Computed values

Task: estimate the DFT-r2SCAN result for Fe5Pt4Pd (space group Pmmm).
Answer: net moment 1.80 μB per atom

Task: estimate the GAM result for Y2FeC (space group Immm) (opposite spins on successive (001) layers).
Answer: net moment 0.00 μB per atom

Task: estimate the DFT-PBEsol result for Rh3Ni5 (space group I-4m2).
Answer: net moment 0.49 μB per atom

Q: What does DFT-r2SCAN give for NbCoCu4 (space group F-43m) (using the NbIrCu4 cell parameters)?
A: The net moment is 0.11 μB per atom.

Q: What does PBEsol+SOC give for UGa (space group Cmmm) (starting from the Cmcm structure) (remark: doubtful)?
A: The net moment is 0.19 μB per atom.

Q: What does DFT-PBEsol give for C15 TaCo2 (space group Fd-3m)?
A: The net moment is 0.19 μB per atom.

Q: What does r2SCAN+rVV10 give for MnBr2Cl (space group Ama2)?
A: The net moment is 1.00 μB per atom.

Q: What does MVS give for MnNiGe (space group P63/mmc) (spins up-up-down-down)?
A: The net moment is 0.00 μB per atom.